Task: estimate the optB88-vdW result for HfMo3N4 (P-3m1, #164) ((0001) plane strained biaxially by -1.5%).
Answer: density of states within about 0.2 eV of the Fermi level 0.363 states/eV per atom

Q: What does PW91 give for B2 VFe?
A: The density of states within about 0.2 eV of the Fermi level is 1.323 states/eV per atom, the mean Fermi velocity is 2.837 10⁵ m/s, the spin polarisation near the Fermi level is 60.83 % and the largest spin moment on one atom is 0.936 μB.
As measured, VFe (Pm-3m) has an ordered moment of 0.91 μB (for Fe, ordered alloy, average Fe moment).

Task: estimate the r²SCAN result for ZrAlB4 (Pmmm) (+2% biaxial strain in the (001) plane, other dimensions held).
Answer: density of states within about 0.2 eV of the Fermi level 0.166 states/eV per atom

Task: estimate the LDA (VWN) result for MnRhCd2 (Fm-3m, #225) (pressure: 3 GPa).
Answer: density of states within about 0.2 eV of the Fermi level 0.618 states/eV per atom, mean Fermi velocity 4.421 10⁵ m/s, spin polarisation near the Fermi level -31.10 % and largest spin moment on one atom 3.623 μB

Q: What does GGA-PBE give for RuNiCo2 (P4/mmm, #123) (pressure: 6 GPa)?
A: The density of states within about 0.2 eV of the Fermi level is 1.583 states/eV per atom, the spin polarisation near the Fermi level is -8.42 % and the largest spin moment on one atom is 1.735 μB.

Q: What does GGA-PBEsol give for A15 Ti3Hg (Pm-3n, #223)?
A: The density of states within about 0.2 eV of the Fermi level is 0.864 states/eV per atom.

Task: estimate the rev-vdW-DF2 result for FeBN2 (P-3m1, #164).
Answer: density of states within about 0.2 eV of the Fermi level 0.410 states/eV per atom

Task: estimate the LDA result for WHfO4 (Cmmm, #65).
Answer: density of states within about 0.2 eV of the Fermi level 0.752 states/eV per atom

Task: estimate the GGA-PBEsol result for caesium triiodide (CsI3) (I4/mmm, #139).
Answer: density of states within about 0.2 eV of the Fermi level 1.101 states/eV per atom

Q: What does r²SCAN give for Cu5NiSn2 (Amm2) (-3% biaxial strain in the (010) plane)?
A: The density of states within about 0.2 eV of the Fermi level is 0.369 states/eV per atom and the mean in-plane stress, positive in tension is -4.556 GPa.

Task: estimate the GGA-PBEsol result for TaPbSe2 (P-6m2, #187) (pressure: 4 GPa).
Answer: density of states within about 0.2 eV of the Fermi level 0.399 states/eV per atom, mean Fermi velocity 4.958 10⁵ m/s, Drude plasma energy (mean over directions) 4.312 eV, Drude plasma energy (in the basal plane) 5.028 eV, Drude plasma energy (along c) 2.283 eV and resistivity times mean free path, ρλ (mean over directions) 17.85 10⁻¹⁶ Ω m²

Task: estimate the RPBE result for HfTi3 (P-6m2, #187).
Answer: density of states within about 0.2 eV of the Fermi level 1.067 states/eV per atom and mean Fermi velocity 2.516 10⁵ m/s

Task: estimate the GGA-PBE result for AgCu4NiSn2 (R3m, #160).
Answer: density of states within about 0.2 eV of the Fermi level 0.309 states/eV per atom

Q: What does rev-vdW-DF2 give for CuSn3O4 (P4mm, #99) ((001) plane strained biaxially by +1%)?
A: The density of states within about 0.2 eV of the Fermi level is 0.225 states/eV per atom, the energy relative to the unstrained cell is 1.802 meV/atom and the mean in-plane stress, positive in tension is 1.826 GPa.

Q: What does GFN1-xTB (tight binding) give for a 2D slab of Nb3SnSe2S6?
A: The density of states within about 0.2 eV of the Fermi level is 0.852 states/eV per atom.

Task: estimate the GGA-PBE result for Ca2InN (Cmcm, #63).
Answer: density of states within about 0.2 eV of the Fermi level 0.304 states/eV per atom

Task: estimate the LDA result for Zn3Cu3Si2 (Pmmm, #47) (pressure: 8 GPa) (remark: doubtful: the k-mesh, or the interpolation on it, may be too coarse).
Answer: density of states within about 0.2 eV of the Fermi level 0.281 states/eV per atom

Q: What does PBE+D3(BJ) give for Pt3Se4S2 (R3, #146) ((0001) plane strained biaxially by +1%) (remark: doubtful)?
A: The density of states within about 0.2 eV of the Fermi level is 0.174 states/eV per atom.

Task: estimate the GGA-PBEsol result for Mo3Ni3Ge2Si (P-6, #174).
Answer: density of states within about 0.2 eV of the Fermi level 0.848 states/eV per atom

Task: estimate the GGA-PBE result for NiFe (P4mm, #99) ((001) plane strained biaxially by -1%).
Answer: density of states within about 0.2 eV of the Fermi level 0.745 states/eV per atom, spin polarisation near the Fermi level -42.31 %, largest spin moment on one atom 2.629 μB, energy relative to the unstrained cell 1.913 meV/atom and mean in-plane stress, positive in tension -2.481 GPa
Measurements on unstrained Fe0.5Ni0.5 (alloy, Fm-3m) find an ordered moment of 2.54 μB (single crystal, for Fe, 300 K, disordered, neutron scattering).

Q: What does GGA-PBEsol give for a 2D slab of Cr3Se4 (uniaxial Δa/a0 = +2% at fixed transverse dimensions, with a the shortest lattice vector)?
A: The density of states within about 0.2 eV of the Fermi level is 0.452 states/eV per atom, the spin polarisation near the Fermi level is 96.76 %, the largest spin moment on one atom is 3.287 μB, the energy relative to the unstrained cell is 2.111 meV/atom and the uniaxial stress, positive in tension is 2.207 N/m.

Q: What does GGA-PBE give for GaAl2N2As (Imm2, #44)?
A: The density of states within about 0.2 eV of the Fermi level is 0.142 states/eV per atom, the shear modulus (Hill average) is 65.64 GPa, the Young's modulus (Hill average) is 167.5 GPa, the Poisson's ratio (Hill average) is 0.276, the Vickers hardness (empirical estimate) is 9.912 GPa and the longitudinal speed of sound in a polycrystal is 6.900 km/s.

Q: What does GGA-PBEsol give for BaTaO3 (Pm-3m) (+3% biaxial strain in the (111) plane, other dimensions held)?
A: The density of states within about 0.2 eV of the Fermi level is 0.263 states/eV per atom.

Q: What does GGA-PBE give for NbTiSSe3 (P3m1, #156) (pressure: 3 GPa)?
A: The density of states within about 0.2 eV of the Fermi level is 0.492 states/eV per atom.

Task: estimate the r2SCAN+SOC result for CrMoN2 (P-3m1, #164) (remark: doubtful).
Answer: density of states within about 0.2 eV of the Fermi level 0.650 states/eV per atom and mean Fermi velocity 4.518 10⁵ m/s

Q: What does GGA-PBEsol give for TiFeTe4 (P2/m, #10) (remark: not the ground state)?
A: The density of states within about 0.2 eV of the Fermi level is 0.751 states/eV per atom, the spin polarisation near the Fermi level is -41.22 % and the largest spin moment on one atom is 1.089 μB.

Task: estimate the GGA-PBE result for GdTaP2Cl2 (R-3m) (remark: doubtful).
Answer: density of states within about 0.2 eV of the Fermi level 0.233 states/eV per atom and spin polarisation near the Fermi level 33.99 %

Q: What does GGA-PBE give for NiAs-type aluminum monophosphide (P63/mmc, #194) (biaxially strained by +1% in the (0001) plane, cell otherwise fixed)?
A: The density of states within about 0.2 eV of the Fermi level is 0.158 states/eV per atom, the mean Fermi velocity is 6.032 10⁵ m/s, the energy relative to the unstrained cell is 2.535 meV/atom and the mean in-plane stress, positive in tension is 2.262 GPa.

Q: What does r²SCAN give for Sn2GeSi (Pmm2) (-1% biaxial strain in the (001) plane) (remark: doubtful)?
A: The density of states within about 0.2 eV of the Fermi level is 0.030 states/eV per atom.

Task: estimate the GGA-PBE result for AgInSn (Imm2, #44).
Answer: density of states within about 0.2 eV of the Fermi level 0.392 states/eV per atom and mean Fermi velocity 11.02 10⁵ m/s

Q: What does GGA-PBE give for AuCuSn2 (P-6m2, #187)?
A: The density of states within about 0.2 eV of the Fermi level is 0.359 states/eV per atom.

Task: estimate the LDA result for IrNiSi2 (Pmn21, #31).
Answer: density of states within about 0.2 eV of the Fermi level 0.183 states/eV per atom